First-principles data

ferroelectric Pca2_1 ZrO$_{2}$(001) film sandwiched between Ti-terminated TiN(111) electrodes under short-circuit conditions, 8 cation planes thick, rock-salt TiN strained to fit the film, abrupt single-domain model, polarization counted from cubic fluorite, with 1/2 F added for each outermost cation at its top interface, polarized away from the top interface; LDA on r²SCAN+rVV10 geometries (remark: not checked against measurements; includes any change in the interface's reconstruction); energy change from the stoichiometric interface (relative to F2 at 0 K, uncorrected) -4.83 eV per F added
TiN/Al$_{0.67}$Sc$_{0.33}$N/TiN stack in short circuit ((0001)-oriented wurtzite film, Ti-terminated (111) electrodes), 8 cation planes thick, ordered alloy with zigzag chains of the rarer cation, rock-salt TiN strained to fit the film, single domain, with 1/3 F added for each outermost cation at its top interface, polarized away from the top interface; RPBE on r²SCAN+rVV10 geometries (remark: not checked against measurements; the electrode is strained by up to 5.6%; an interface reacted; includes any change in the interface's reconstruction); energy change from the stoichiometric interface (relative to F2 at 0 K, uncorrected) -2.58 eV per F added
ferroelectric Pca2_1 HfO$_{2}$(001) film sandwiched between Ti-terminated TiN(111) electrodes under short-circuit conditions, 8 cation planes thick, rock-salt TiN strained to fit the film, abrupt single-domain model, polarization counted from cubic fluorite, with 1/2 F added for each outermost cation at its top interface, polarized toward the top interface; PBEsol with a finer k-mesh on r²SCAN+rVV10 geometries (remark: not checked against measurements; includes any change in the interface's reconstruction); energy change from the stoichiometric interface (relative to F2 at 0 K, uncorrected) -4.69 eV per F added